ScAl7N8 (scandium aluminum nitride) (#8), (021) surface, terminated by Al4N3 over N, from the bulk band edges by r2SCAN meta-GGA -> electron affinity 1.72 eV
Sr3Si4P6 (011) surface (#11), terminated by Sr over Sr and SiP2, from the bulk band edges by HSE06 hybrid DFT -> electron affinity 2.96 eV
barium metatantalate (100) surface (#51), terminated by half a layer of BaO over O, from the bulk band edges by HSE06 hybrid DFT -> electron affinity 2.38 eV
LiTaO2 (lithium tantalum oxide) (#194), (0001) surface, terminated by half a layer of Li over O, from the bulk band edges by HSE06 hybrid DFT (remark: The ionisation energy lies outside the usual range, so it may be wrong) -> electron affinity -1.37 eV